DFT results

MnNb₃ (#71) by PBEsol+DMFT at 600 K with a fixed double counting -> magnetic ions' share of the states at the poorer edge of the gap by DMFT, taken as 0 if there is no gap or a wide band sets it 0.00 %
Sn₂ZrO₆ (#162) by AFQMC on the volume (with the RPA's size correction and r²SCAN's curve) -> bulk modulus by AFQMC 206 GPa, volume by AFQMC 12.08 Å³ per atom
ordered InTe₀.₅S₂.₅ (#2) by PET-MAD, harmonic, on a structure that the potential relaxed and DFT didn't -> lowest optical phonon at Γ (negative if imaginary) by a learned potential 22 cm⁻¹, highest phonon at Γ without the LO shift by a learned potential 367 cm⁻¹, lowest phonon among the waves that double the cell (negative if imaginary) by a learned potential 10 cm⁻¹, most imaginary phonon (negative, or 0 if there is none) by a learned potential 0 cm⁻¹, top of the phonon spectrum by a learned potential 374 cm⁻¹, mean phonon frequency by a learned potential 182 cm⁻¹
La2MnCo17Ge4Si4 (Fmmm) by r2SCAN -> bulk modulus 168 GPa
Cr2Ru3Al (P-3m1) by PBEsol -> density 9.37 g/cm³, energy above competing phases 103 meV/atom, states at Fermi level 1.16 per eV per atom
BeFe₂Hf₂SiH₂ (#12), double counting: fixed, bands: r2scan, kelvin: 600 by r²SCAN+DMFT at 600 K with a fixed double counting, paramagnetic -> paramagnet's gap by DMFT 0.0 eV
In₂CoLa₆ (#139) by r2SCAN -> net magnetic moment 0.00 μB per atom
RuBaF₅ (#19) by r²SCAN+U (remark: the magnetic order is undecided) -> largest atomic moment 0.64 μB, magnetisation 0.12 T, lead of parallel spins over the best other order 0.0 meV per magnetic atom
Al₃ScO₆ (#14) by r2SCAN -> computed least direct gap 5.14 eV
Cr₂PbBaO₅ (#2) by r²SCAN+U -> computed band gap 1.84 eV
Mn3FeV2F12 (P2) by r²SCAN+U -> volume 12.4 Å³ per atom
NiMg₄Ca₂Se₇ (#166) by r2SCAN -> computed band gap 1.21 eV
CaCu3GeTc3O12 (R-3) by r²SCAN+U -> largest atomic moment 1.50 μB, magnetisation 0.00 T, lead of parallel spins over the best other order -158.3 meV per magnetic atom
BiRuTaO7 (Imma) by r²SCAN+rVV10 -> density 7.11 g/cm³, energy above competing phases 161 meV/atom, cohesive energy 5.46 eV/atom, states at Fermi level 0.24 per eV per atom
AlBeAsTe (#156) by HSE06 -> computed band gap 2.47 eV
Fe₃Sc₂Si (#194), (101̄2) surface plane by PBEsol -> work function 3.43 eV
Li3AlF6 (P-3c1) by r²SCAN0 -> net magnetic moment 0.00 μB per atom
AgSbTe (#2) by r²SCAN+rVV10 -> formation energy -0.02 eV per atom
TiPtEuTe₅ (#6) by r2SCAN -> formation energy -0.90 eV per atom
NaBaTaReO6 (F-43m), (100) surface by PBEsol -> surface energy 1.24 J/m²
TiAlN (#194) by r2SCAN (remark: the magnetic order is undecided) -> net magnetic moment 0.13 μB per atom
MoInO₃ (#12) by r2SCAN -> formation energy -1.82 eV per atom
PtRhMn₂ (#139) by r2SCAN -> bulk modulus 163 GPa
MnCuS₄ (#14) by r2SCAN -> density 3.98 g/cm³, energy above competing phases 59 meV/atom, cohesive energy 3.61 eV/atom, states at Fermi level 0.29 per eV per atom
Hf₃LaAs₄ (#164) by r²SCAN+rVV10 -> net magnetic moment 0.00 μB per atom
Pd₄MnTe (#139), (001) surface plane by r2SCAN -> work function 4.38 eV
ReNb₂N₃ (#189) by r2SCAN -> volume 11.3 Å³ per atom
Li₄O₃ (#12) by r2SCAN -> density 2.13 g/cm³, energy above competing phases 21 meV/atom, cohesive energy 3.82 eV/atom
CoGaHfS5 (P-1) by r²SCAN+rVV10 -> computed band gap 0.70 eV
Ga₂MoAs₄ (#187) by LDA -> density 6.18 g/cm³, states at Fermi level 0.07 per eV per atom
Ta₂Zr₃Nd (#123) by r2SCAN (remark: 4f moments left out) -> net magnetic moment 0.00 μB per atom
PbRb₃O (#166) by r²SCAN+rVV10 -> net magnetic moment 0.00 μB per atom